We ran r2SCAN+U on CuMoO$_4$ (copper molybdate) (space group P$\bar{1}$, no. 2) and found that its mean spins with what they induce (Cu) is 1 μB.
We ran DFT (r2SCAN) on PdAsS (space group Pmn2$_1$, no. 31) and found that its field gradient Vzz (As) is 14.2 ×10²¹ V/m², its field gradient's asymmetry (As) is 0.41, its quadrupole coupling size (As) is 106 MHz, its highest NQR line (As) is 54.7 MHz, its field gradient Vzz (S) is 8.41 ×10²¹ V/m² and its field gradient's asymmetry (S) is 0.87.